[HSE06 on r²SCAN geometries] In-Ga-Zn oxide (amorphous, 5:1:3 metal atomic ratio), O atom (bonded to 3 In; 3.47 Å from the defect) at interstitial H (charge -1; as a hydroxyl; nearest metals Zn at 2.6 Å, In at 2.8 Å, In at 2.9 Å, In at 3.1 Å and In at 3.1 Å) (remark: such values missed their lab check; a learned potential made the glass; metals trap two of the electrons, and in HSE06 such forms are almost never as stable as charge +1; includes a lasting rearrangement of the glass): ¹⁷O C_Q = 4.66 MHz
[LAK on r²SCAN geometries] amorphous InGaZnO4 of low density (5.24 g/cm³), O atom (bonded to 3 In and 1 Zn; 3.32 Å from the defect) at an O vacancy holding one H (charge +1; as H on metal; the missing O was bonded to 1 In, 1 Ga and 1 Zn; nearest metals Ga at 1.6 Å, Zn at 2.1 Å, In at 2.5 Å, Zn at 3.0 Å and In at 3.6 Å) (remark: such values missed their lab check; a learned potential made the glass): ¹⁷O C_Q = 3.40 MHz
[LAK on r²SCAN geometries] In-Ga-Zn oxide (amorphous, 3:1:2 metal atomic ratio), O atom (bonded to 2 In and 2 Zn at 1.86 to 2.35 Å), undefected host, quenched structure no. 3 (remark: such values missed their lab check; a learned potential made the glass): ¹⁷O C_Q = -3.03 MHz
[HSE06 on r²SCAN geometries] amorphous In-Zn-O with In:Zn = 1:3, O atom (bonded to 4 Zn; 3.37 Å from the defect) at an O vacancy (charge +2; the missing O was bonded to 1 In and 3 Zn; nearest metals In at 2.1 Å, Zn at 2.3 Å, Zn at 2.7 Å, Zn at 3.1 Å and Zn at 3.2 Å) (remark: such values missed their lab check; a learned potential made the glass): ¹⁷O C_Q = 2.04 MHz
[HSE06 on r²SCAN geometries] amorphous In-Zn oxide (In:Zn = 2:1), O atom (bonded to 1 In and 2 Zn at 1.88 to 2.07 Å), defect-free, quenched sample 2 (remark: such values missed their lab check; a learned potential made the glass; the sign means little, as η is near 1): ¹⁷O C_Q = 2.54 MHz
[HSE06 on r²SCAN geometries] amorphous In-Ga-Zn oxide (In:Ga:Zn = 1:3:2), O atom (bonded to 1 Ga and 2 Zn; 2.40 Å from the defect) at interstitial H (charge -1; as H on metal; nearest metals Zn at 1.8 Å, In at 1.8 Å, Ga at 2.6 Å, Zn at 2.9 Å and Zn at 3.0 Å) (remark: such values missed their lab check; a learned potential made the glass; usually not the lowest form at this charge): ¹⁷O C_Q = 2.75 MHz
[LAK on r²SCAN geometries] amorphous In-Ga-O with In:Ga = 1:1, O atom (bonded to 1 In and 2 Ga; 3.19 Å from the defect) at an O vacancy holding one H (charge -1; as H on metal; the missing O was bonded to 2 In and 1 Ga; nearest metals Ga at 1.7 Å, In at 2.3 Å, In at 2.4 Å, Ga at 3.1 Å and In at 3.2 Å) (remark: such values missed their lab check; a learned potential made the glass; metals trap two of the electrons, and in HSE06 such forms are almost never as stable as charge +1): ¹⁷O C_Q = 4.00 MHz
[LAK on r²SCAN geometries] amorphous In-Ga-Zn oxide (In:Ga:Zn = 1:3:6), O atom (bonded to 2 In and 1 Ga at 1.84 to 2.20 Å), defect-free, quenched sample 3 (remark: such values missed their lab check; a learned potential made the glass): ¹⁷O C_Q = 5.02 MHz
[HSE06 on r²SCAN geometries] amorphous Ga-Zn-O with Ga:Zn = 1:2, O atom (bonded to 4 Zn; 2.13 Å from the defect) at an O vacancy holding one H (charge -1; as H on metal; the missing O was bonded to 4 Zn; nearest metals Zn at 1.6 Å, Zn at 1.8 Å, Zn at 1.9 Å, Zn at 2.1 Å and Zn at 2.9 Å) (remark: such values missed their lab check; a learned potential made the glass; it may ionize in a larger cell; metals trap two of the electrons, and in HSE06 such forms are almost never as stable as charge +1): ¹⁷O C_Q = 0.44 MHz
[DFT (r2SCAN)] In-Ga-Zn oxide (amorphous, 4:2:3 metal atomic ratio), O atom (bonded to 2 In, 1 Ga and 1 Zn; 3.36 Å from the defect) at interstitial H (charge +1; as a hydroxyl; nearest metals Zn at 2.5 Å, Zn at 2.7 Å, Zn at 2.8 Å, In at 2.9 Å and Ga at 3.6 Å) (remark: such values missed their lab check; a learned potential made the glass): ¹⁷O C_Q = 1.47 MHz, η (EFG) = 0.84
[LAK on r²SCAN geometries] In-Ga-Zn oxide (amorphous, 2:2:1 metal atomic ratio), O atom (bonded to 1 In, 2 Ga and 1 Zn; 2.34 Å from the defect) at interstitial H (charge -1; as H on metal; nearest metals Ga at 1.7 Å, Zn at 1.8 Å, Zn at 2.7 Å, Ga at 3.0 Å and Ga at 3.1 Å) (remark: such values missed their lab check; a learned potential made the glass; usually not the lowest form at this charge): ¹⁷O C_Q = -1.94 MHz
[HSE06 on r²SCAN geometries] In-Ga-Zn oxide (amorphous, 1:1:4 metal atomic ratio), O atom (bonded to 4 Zn; 3.34 Å from the defect) at interstitial H (charge -1; as a hydroxyl; nearest metals Zn at 2.2 Å, Zn at 2.4 Å, Zn at 2.4 Å, Ga at 2.6 Å and In at 2.9 Å) (remark: such values missed their lab check; a learned potential made the glass; it may ionize in a larger cell; metals trap two of the electrons, and in HSE06 such forms are almost never as stable as charge +1): ¹⁷O C_Q = -1.30 MHz
[LAK on r²SCAN geometries] amorphous In-Ga-Zn oxide (In:Ga:Zn = 2:1:2), O atom (bonded to 1 In, 1 Ga and 2 Zn; 2.87 Å from the defect) at an O vacancy (charge +2; the missing O was bonded to 2 In, 1 Ga and 1 Zn; nearest metals Zn at 1.9 Å, Ga at 2.0 Å, In at 2.4 Å, In at 2.6 Å and Ga at 3.3 Å) (remark: such values missed their lab check; a learned potential made the glass): ¹⁷O C_Q = -3.11 MHz
[LAK on r²SCAN geometries] In₂O₃ in the amorphous phase, O atom (bonded to 3 In; 3.07 Å from the defect) (the higher in coupling of 2 such) at an O vacancy holding one H (charge +1; as H on metal; the missing O was bonded to 4 In; nearest metals In at 1.9 Å, In at 2.2 Å, In at 2.3 Å, In at 2.5 Å and In at 3.7 Å) (remark: such values missed their lab check; a learned potential made the glass): ¹⁷O C_Q = 5.02 MHz
[DFT (r2SCAN)] amorphous In-Ga-Zn oxide (In:Ga:Zn = 2:1:1), O atom (bonded to 2 In and 2 Zn; 3.73 Å from the defect) at an O vacancy (charge 0; the missing O was bonded to 1 In, 1 Ga and 1 Zn; nearest metals Ga at 1.5 Å, In at 1.7 Å, Zn at 2.0 Å, Ga at 3.1 Å and Zn at 3.5 Å) (remark: such values missed their lab check; a learned potential made the glass): ¹⁷O C_Q = 2.56 MHz, η (EFG) = 0.39
[HSE06 on r²SCAN geometries] amorphous In-Ga-O with In:Ga = 1:5, O atom (bonded to 1 In and 2 Ga; 3.74 Å from the defect) at interstitial H (charge +1; as a hydroxyl; nearest metals Ga at 2.5 Å, Ga at 2.5 Å, Ga at 2.7 Å, Ga at 2.8 Å and Ga at 3.1 Å) (remark: such values missed their lab check; a learned potential made the glass): ¹⁷O C_Q = -4.89 MHz
[DFT (r2SCAN)] amorphous Ga-Zn-O with Ga:Zn = 1:1, O atom (bonded to 2 Ga and 1 Zn; 2.13 Å from the defect) at an O vacancy holding two H (charge +2; as one H on metal and a hydroxyl; the missing O was bonded to 2 Ga and 2 Zn; nearest metals Ga at 1.8 Å, Zn at 2.6 Å, Zn at 2.9 Å, Ga at 3.0 Å and Zn at 3.1 Å) (remark: such values missed their lab check; a learned potential made the glass): ¹⁷O C_Q = 4.08 MHz, η (EFG) = 0.27
[LAK on r²SCAN geometries] amorphous In-Zn oxide (In:Zn = 1:2), O atom (bonded to 1 In and 3 Zn at 1.92 to 2.09 Å), defect-free, quenched sample 1 (remark: such values missed their lab check; a learned potential made the glass): ¹⁷O C_Q = 1.29 MHz
[LAK on r²SCAN geometries] In-Ga-Zn oxide (amorphous, 3:1:1 metal atomic ratio), O atom (bonded to 3 In; 2.94 Å from the defect) at an O vacancy holding one H (charge +1; as H on metal; the missing O was bonded to 1 In and 3 Zn; nearest metals Zn at 2.0 Å, Zn at 2.1 Å, Zn at 2.4 Å, In at 2.5 Å and In at 3.0 Å) (remark: such values missed their lab check; a learned potential made the glass): ¹⁷O C_Q = 4.51 MHz
[HSE06 on r²SCAN geometries] In-Ga-Zn oxide (amorphous, 4:1:1 metal atomic ratio), O atom (bonded to 3 In; 3.18 Å from the defect) at an O vacancy (charge +2; the missing O was bonded to 4 In; nearest metals In at 2.2 Å, In at 2.2 Å, In at 2.7 Å, In at 3.4 Å and In at 3.7 Å) (remark: such values missed their lab check; a learned potential made the glass; includes a lasting rearrangement of the glass): ¹⁷O C_Q = 5.07 MHz
[DFT (r2SCAN)] Ga₂O₃ in the amorphous phase, O atom (bonded to 3 Ga; 2.29 Å from the defect) at an O vacancy holding one H (charge +1; as H on metal; the missing O was bonded to 3 Ga; nearest metals Ga at 1.8 Å, Ga at 1.9 Å, Ga at 2.4 Å, Ga at 3.3 Å and Ga at 3.6 Å) (remark: such values missed their lab check; a learned potential made the glass): ¹⁷O C_Q = 6.10 MHz, η (EFG) = 0.28
[HSE06 on r²SCAN geometries] In-Ga-Zn oxide (amorphous, 1:1:2 metal atomic ratio), O atom (bonded to 1 In, 1 Ga and 2 Zn; 3.00 Å from the defect) at an O vacancy (charge +2; the missing O was bonded to 1 In, 1 Ga and 2 Zn; nearest metals Zn at 2.4 Å, In at 2.5 Å, Zn at 2.7 Å, Zn at 2.9 Å and Ga at 3.0 Å) (remark: such values missed their lab check; a learned potential made the glass; includes a lasting rearrangement of the glass): ¹⁷O C_Q = 2.91 MHz
[LAK on r²SCAN geometries] In-Ga-Zn oxide (amorphous, 5:1:6 metal atomic ratio), O atom (bonded to 3 In and 1 Zn; 2.91 Å from the defect) at an O vacancy (charge 0; the missing O was bonded to 2 In and 2 Zn; nearest metals Zn at 2.1 Å, In at 2.3 Å, Zn at 2.3 Å, In at 2.5 Å and Zn at 2.9 Å) (remark: such values missed their lab check; a learned potential made the glass; it may ionize in a larger cell): ¹⁷O C_Q = -1.94 MHz
[HSE06 on r²SCAN geometries] amorphous In-Ga-O with In:Ga = 2:1, O atom (bonded to 3 In and 1 Ga; 2.57 Å from the defect) at an O vacancy holding two H (charge 0; as two H on metals; the missing O was bonded to 4 In; nearest metals In at 2.1 Å, In at 2.2 Å, In at 2.6 Å, In at 2.6 Å and In at 3.5 Å) (remark: such values missed their lab check; a learned potential made the glass): ¹⁷O C_Q = 2.38 MHz